{"formula": "Al₄N₃P", "sg": "P3m1", "case": "P-site Ge (Ge_P), site fraction 1/4", "xc": "DFT (LDA)", "density of states within about 0.4 eV of the Fermi level [states/eV per atom]": 0.151}
{"formula": "Hf₂Nb₃C₂N₃", "sg": "C2/m", "case": "(100) facet, 13.8 Å thick", "xc": "DFT-HSE06", "remark": "doubtful: it includes the strain energy of another functional's geometry", "surface energy [J/m2]": 3.80}
{"formula": "Mn₃Co₂Pt₃Ni₄", "sg": "P4mm", "xc": "AM05", "remark": "doubtful: it includes the strain energy of another functional's geometry", "formation energy [eV/atom]": -0.06}
{"formula": "SrSO3", "sg": "P21/m", "xc": "DFT-r2SCAN", "lattice constant a [Å]": 4.432, "lattice constant b [Å]": 5.274, "lattice constant c [Å]": 6.290, "density [g/cm³]": 3.939, "mean distance to the nearest neighbour [Å]": 1.751, "β of the conventional cell [°]": 105.9, "lab value": "SrSO3 (orthorhombic): density 3.9 g/cm³"}
{"formula": "ordered Hf₁.₅Zr₀.₅NbN₃", "sg": "P6̄m2", "case": "neutral Hf-on-Zr antisite (Hf_Zr), 48 atoms per supercell", "xc": "DFT-r2SCAN", "mean outward shift of the defect site's first shell of neighbours [Å]": -0.022, "largest shift of a host atom [Å]": 0.022}
{"formula": "FeSeS", "sg": "P2₁/c", "case": "(010) facet, 13.8 Å thick", "xc": "r2SCAN+rVV10", "surface energy [J/m2]": 1.49}
{"formula": "NaSnF₂Cl", "sg": "P2₁/m", "case": "(010) facet, 9.9 Å thick", "xc": "HISS", "calculated band gap [eV]": 5.17}
{"formula": "chromium thiophosphate", "sg": "C2/m", "xc": "DFT-r2SCAN", "remark": "doubtful: it includes the strain energy of another functional's geometry", "formation energy [eV/atom]": -0.63}
{"formula": "AcZn2VN4", "sg": "I-42m", "case": "(100) surface, 10.7 Å film", "xc": "DFT-HSE06", "calculated band gap [eV]": 1.69}
{"formula": "Co₂Al₃", "sg": "I4/mmm", "xc": "DFT-r2SCAN", "elastic constant C13 [GPa]": 124.8, "elastic constant C33 [GPa]": 202.9, "elastic constant C44 [GPa]": 134.2, "largest spin moment on one atom [μB]": 0.766, "Poisson's ratio (Hill average)": 0.261, "longitudinal speed of sound in a polycrystal [km/s]": 7.220}
{"formula": "alpha-cristobalite GeO2", "sg": "P41212", "case": "(100) surface, 12.5 Å film", "xc": "DFT (LDA)", "ionization potential [eV]": 8.27}
{"formula": "Hf3RhCo2Al3", "sg": "P31m", "case": "neutral Hf vacancy, 27-atom cell", "xc": "DFT-PBEsol", "density of states within about 0.4 eV of the Fermi level [states/eV per atom]": 0.709}
{"formula": "Y2Cu2O5", "sg": "C2/m", "case": "(010) surface, 3.9 Å film", "xc": "DFT-HSE06", "calculated band gap [eV]": 0.53}
{"formula": "ordered Ti₆ZnAl₀.₅Ga₀.₅", "sg": "Fm3̄", "xc": "MS-B86bl", "density of states within about 0.4 eV of the Fermi level [states/eV per atom]": 1.134}
{"formula": "trititanium aluminide", "sg": "P6₃/mmc", "case": "(101̄1) facet, 16.8 Å thick", "xc": "EAM (force field)", "surface energy [J/m2]": 1.55}
{"formula": "CoAgAl₂", "sg": "I4̄m2", "case": "Co-site Cu (Cu_Co), site fraction 1/9", "xc": "SOGGA", "density of states within about 0.4 eV of the Fermi level [states/eV per atom]": 0.402}
{"formula": "Ga6As5Sb", "sg": "P3m1", "xc": "DFT-HSE06", "calculated widest gap near the Fermi level [eV]": 0.399, "calculated gap between filled and empty levels [eV]": 0.399}
{"formula": "Ga6N3P2As", "sg": "C222", "xc": "DFT-HSE06", "calculated widest gap near the Fermi level [eV]": 1.543, "calculated gap between filled and empty levels [eV]": 1.543}
{"formula": "HfCo₂NiSi₅", "sg": "P3m1", "case": "neutral Si monovacancy (V_Si) (site 4 of 5), 36 atoms per supercell", "xc": "r2SCAN+rVV10", "density of states within about 0.4 eV of the Fermi level [states/eV per atom]": 0.327}
{"formula": "Zr9Mo4O3", "sg": "P63/mmc", "xc": "BEEF-vdW", "density of states within about 0.4 eV of the Fermi level [states/eV per atom]": 0.720}
{"formula": "Si11C", "sg": "P-4m2", "case": "neutral Si vacancy (site 5 of 6), 48-atom cell", "xc": "DFT-r2SCAN", "density of states within about 0.4 eV of the Fermi level [states/eV per atom]": 0.117}
{"formula": "Fe3Ge", "sg": "Fm-3m", "case": "Al substituting for Ge, 1 in 8", "xc": "DFT-r2SCAN", "lattice constant a [Å]": 5.754, "mean distance from the doped site to its 8 nearest neighbours [Å]": 2.505, "change in volume per atom [%]": 0.077}
{"formula": "Nb₂Pd", "sg": "Fmmm", "case": "(100) facet, 9.0 Å thick", "xc": "optB86b-vdW", "remark": "doubtful: it includes the strain energy of another functional's geometry", "surface energy [J/m2]": 2.64}
{"formula": "Pt3Ag2", "sg": "I4/mmm", "case": "(110) surface, 5.9 Å film", "xc": "EAM (force field)", "surface energy [J/m2]": 1.70}
{"formula": "Zr₅Ni₂", "sg": "C2/c", "xc": "TM", "remark": "doubtful: it includes the strain energy of another functional's geometry", "formation energy [eV/atom]": -0.17}
{"formula": "Ta₅Ru₃", "sg": "P4/mmm", "case": "(110) facet, 9.0 Å thick", "xc": "DFT-HSE06", "density of states within about 0.2 eV of the Fermi level [states/eV per atom]": 0.598}
{"formula": "Y₃PdAl₅", "sg": "P6̄2m", "xc": "DFT-r2SCAN", "formation energy [eV/atom]": -0.73}
{"formula": "ilmenite NiTiO3", "sg": "R-3", "case": "Au substituting for Ti, 1 in 8", "xc": "DFT-r2SCAN", "net spin moment of the cell [μB]": 15, "largest spin moment on one atom [μB]": 1.648}
{"formula": "Cd6Se4TeS", "sg": "C222", "xc": "DFT-PBEsol", "remark": "doubtful: it relaxed to a cell whose proportions differ from the given one's by over 8%", "volume [Å³/atom]": 28.5}
{"formula": "Pd₈AuIn₂", "sg": "C2/m", "xc": "r2SCAN-L", "remark": "doubtful: it includes the strain energy of another functional's geometry", "formation energy [eV/atom]": -0.33}
{"formula": "Ta₄Ir₅Zn", "sg": "P4/mmm", "case": "neutral Zn-on-Ta antisite (Zn_Ta) (site 2 of 2), 40 atoms per supercell", "xc": "DFT-r2SCAN", "density of states within about 0.4 eV of the Fermi level [states/eV per atom]": 0.603}
{"formula": "Ag₃AuS₂", "sg": "Ibam", "xc": "r2SCAN+D3(BJ)-ATM", "remark": "doubtful: it relaxed to a cell whose proportions differ from the given one's by over 8%", "hole mass (harmonic mean over directions) [m_e]": 0.598}